Within DFT (r2SCAN), O diffusion along the Rh(111)/Ti-terminated TiN(111) coincidence interface (commensurate 16:13 interface supercell, rotated 13.9°, TiN strained -0.4%/-0.4%) (remark: this method missed its lab check; an idealized interface) is found to have an energy of the substitutional O above the most stable state of O there of 0.49 eV and an energy of the interstitial O above the most stable state of O there of 0.00 eV.
Within DFT (r2SCAN), O diffusion in bulk bcc Mo (remark: this method missed its lab check) is found to have an energy of the substitutional O above the most stable state of O there of 0.30 eV and an energy of the interstitial O above the most stable state of O there of 0.00 eV.
O diffusion along the Σ5 (310)[001] symmetric tilt grain boundary in fcc Rh was studied in DFT (r2SCAN) (remark: this method missed its lab check), where its energy of the substitutional O above the most stable state of O there equals 0.37 eV and its energy of the interstitial O above the most stable state of O there equals 0.00 eV.
Within RPBE, O diffusion along the (10-13)[1-210] symmetric tilt grain boundary in hcp Ru (remark: the same calculation in r2SCAN missed its lab check) is found to have an energy of the substitutional O above the most stable state of O there of 0.31 eV and an energy of the interstitial O above the most stable state of O there of 0.00 eV.